Crystal; System; Theory; Remark; Interatomic distance between bonded As and H atoms [angstrom]; Smallest bond length d(As–Ga) [angstrom]; Distance from As to its farthest bonded Ga neighbor [angstrom]
pristine GaAs (110) facet; "surface As atom (bonded to H and 3 Ga; 0.4 Å below the adsorbate-free surface's top heavy atom) beside reacted HBr (split into Br (on Ga) and H (on As)), adsorbate coverage of 0.74 per nm²"; r2SCAN+rVV10; other products may be lower; 1.51; 2.45; 2.50